* amorphous GaZnO_x (Ga/Zn = 1/1), Ga atom (bonded to 4 O; 2.79 Å from the defect) at an O vacancy (charge +2; the missing O was bonded to 1 Ga and 2 Zn; nearest metals Zn at 2.5 Å, Zn at 2.5 Å, Ga at 2.8 Å, Ga at 3.1 Å and Ga at 3.4 Å): r2SCAN (remark: not checked against measurements; a learned potential made the glass; includes a lasting rearrangement of the glass; without the cell's charged background, about 0.2 eV higher per unit of positive charge; with the core hole its sign may differ) Ga 1s binding energy shift in the initial-state approximation, relative to the Ga mean in the pristine film 0.52 eV, initial-state Ga 1s core-level shift (CLS) from the same atom's binding energy in the pristine structure 0.34 eV
* 2H-MoS2, Pd interstitial defect (Pd_i), in the growth that favours it most, with chemical potentials relative to the elements of -0.01 eV for Pd: r2SCAN+rVV10 with HSE06 band edges (remark: a lower state may be missing; the defect may not keep this charge in a larger cell; not checked against measurements) formation energy in the -1 charge state with the Fermi level at the valence band maximum 3.13 eV
* surface reaction SiH3Cl* → SiH3* + Cl* over PtSi(011), Si-terminated, axes b < a < c, with a preadsorbed Si density of 15.8 per nm², 1.58 nm² cell: rev-vdW-DF2 (remark: not checked against measurements; the surface itself rearranges; the layer rearranges into a lower form than its reference; the search may have missed a lower arrangement of the layer) ΔE_rxn (species adsorbed separately) -1.29 eV
* Si-H bond oxidation by aqueous peracetic acid (Si cluster model Si(SiH3)(OH)2-H), 3 further explicit waters, etchant at 1 mol/L, multistep oxidation: ωB97M-V/SMD//B3LYP-D4 (remark: this method missed its lab check) E_el(adduct intermediate) − E_el(separated reactants) -2.1 kJ/mol, relative electronic energy of TS2 (H-O forming, Si-H breaking, O-O breaking) vs. separated reactants 35.9 kJ/mol
* amorphous InGaO_x (In/Ga = 1/1), Ga atom (bonded to 4 O at 1.86 to 1.90 Å), defect-free, quenched sample 8: r2SCAN with semicore states (remark: such values missed their lab check; a learned potential made the glass) ⁷¹Ga quadrupolar coupling constant C_Q -14.4 MHz
* decomposition of CH3CH2I* to CH3CHI* + H* over Rh(111) in the presence of coadsorbed cyclopentadienyl (Cp) at 1.9 nm⁻², 1.57 nm² cell: harmonic transition-state theory on optB88-vdW//rev-vdW-DF2 (remark: the same calculation in rev-vdW-DF2 missed its lab check on clean surfaces' barriers; only an estimate, as no saddle converged; may be too fast, as any rise to the separated fragments isn't counted; a reactant or product has no intact minimum; further bonds break past the saddle) log₁₀ of the forward rate constant k_f (s⁻¹) at 200 °C 9.1, log₁₀ of the forward rate constant k_f (s⁻¹) at 300 °C 9.7, log₁₀ of the forward rate constant k_f (s⁻¹) at 400 °C 10.1
* Ge(111) with a monolayer of H (one on each outermost Ge atom), etch step (*Ge)GeH2Cl + HF(g) + H2O(g) → *GeH + GeH2ClF(g) + H2O(g) (HF breaking the last Ge-Ge back bond, with H2O as the proton's relay), 1.25 nm² cell: r2SCAN+rVV10 (remark: not checked against measurements) pre-reaction coadsorption energy of the two molecules (negative values indicate binding) -0.83 eV, relative energy of the separated products (separated reactants = 0) 0.09 eV, ΔE (separated reactants → adsorbed products) -0.44 eV, total desorption energy of the two gaseous products 0.53 eV
* A-La2O3, vacancy–Hf defect pair (Va_O–Hf_La), charge 0, spin 1/2, on the O site with 4 La at a mean 2.39 Å, about Cs symmetry, nucleus: La with 7 O at 2.36 to 2.69 Å, 3.9 Å from the atom with the most spin, mean of 2 alike: DD-PBE0 on HSE06 geometries (remark: hardly checked against measurements for such a metal; this charge is never the stable one; the orbital term is left out, and may be large; the isotropic part lacks core polarization) isotropic HFCC for lanthanum-139 7.70 MHz, anisotropic ¹³⁹La hyperfine coupling constant b (A∥ = a + 2b) 0.41 MHz